Simulation summary

free-standing rutile (P42/mnm) SnO2(100) slab with 10 cation layers, uncovered surfaces | r²SCAN+rVV10 (remark: not checked against measurements) | effective coordination number (ECN) in cation layer 1 from the surface, top and bottom averaged: 4.9 | effective coordination number (ECN) in cation layer 2 from the surface, top and bottom averaged: 6.0 | effective coordination number (ECN) in cation layer 3 from the surface, top and bottom averaged: 6.0 | effective coordination number (ECN) in cation layer 4 from the surface, top and bottom averaged: 6.0 | effective coordination number (ECN) in cation layer 5 from the surface, top and bottom averaged: 6.0
the reaction Ni(dmap)* → Ni(CH3N(CH3)CHCH(CH3)O)* + H* on Ni/Si-terminated NiSi(111), dmap: 1-dimethylamino-2-propoxide | harmonic transition-state theory on RPBE//rev-vdW-DF2 | log₁₀ of the forward rate constant kf (s⁻¹) at 200 °C: -3.9 | log₁₀ of the forward rate constant kf (s⁻¹) at 300 °C: -1.0 | log₁₀ of the forward rate constant kf (s⁻¹) at 400 °C: 1.1 | log10 of the reverse rate constant in s⁻¹ at 300 °C, per site at unit coverages: 0.0
zinc-blende gallium arsenide, Ca_Ga, 1E20 defects/cc, defect charge -1, free-carrier scattering off | HSE06 (partly with r²SCAN force constants) + T-matrix and Boltzmann transport (remark: the same calculation in r2SCAN missed its lab check on dopants that give free carriers; the defect's scattering is probably a little low; from a small supercell, whose images affect the defect strongly) | average defect scattering rate of 0.5 THz phonons from the force-constant difference alone: 0.18 ns⁻¹ | average defect scattering rate of 1 THz phonons from the force-constant difference alone: 8.0 ns⁻¹ | average defect scattering rate of 1.5 THz phonons from the force-constant difference alone: 95 ns⁻¹ | average defect scattering rate of 2 THz phonons from the force-constant difference alone: 96 ns⁻¹ | average defect scattering rate of 3 THz phonons from the force-constant difference alone: 59 ns⁻¹ | average defect scattering rate of 4 THz phonons from the force-constant difference alone: 5.1 ns⁻¹
CCHCHO(a) → CCHCO(a) + H(a) on the Ir(111) facet | rev-vdW-DF2 (remark: this method missed its lab check) | reaction barrier measured from the adsorbed reactant: 0.65 eV
one magnesium atom on an unsupported 1T-phase SnS2 monolayer with one sulfur vacancy on the upper side | rev-vdW-DF2 on r²SCAN+rVV10 geometries (remark: not checked against measurements; a lower state that displaces an atom of the sheet isn't counted) | energy barrier for passing through the monolayer from its lowest-energy site: 2.10 eV
GaCl3 on unpassivated CoSi2(111), Si-Co-Si trilayer-terminated, 0.91 intact molecules per nm² | r²SCAN+rVV10 (remark: partly dissociated, with a bond stretched by over 18%; at best metastable, as a reacted form is lower in r2SCAN+rVV10) | net charge of the adsorbed species by Bader partitioning: -0.86 e | ΔWF on adsorption: 0.15 eV
scandium rhodium carbide Sc3RhC4 (Immm, no. 71), r²SCAN geometry, a < b < c setting | HSE06 (remark: the lattice has imaginary phonons at 295 K in one or more functionals) | specific Sharvin conductance, (111) plane: 0.476 ×10¹⁵ S/m²
the aqueous cleavage of the Si-F bond of Si(SiH3)3-F (a cluster model of silicon after a halogen's etch) by water (helped by NH4⁺), 3 further explicit waters, etchant at 1 mol/L, direct path with no adduct | B3LYP-D4/C-PCM (remark: this method missed its lab check) | increase in Gibbs energy at 25 °C across the pair of points setting the barrier in ωB97M-V: 89.5 kJ/mol